DFT results

| Crystal | Space group | Method | Remark | ΔH<sub>mix</sub> relative to AuIn<sub>4</sub> (Ccce) and PdIn<sub>4</sub> (Ccce) [meV/atom] |
|---|---|---|---|---|
| In<sub>8</sub>AuPd | C222, #21 | PBEsol | doubtful: it includes the strain energy of another functional's geometry | -0.604 |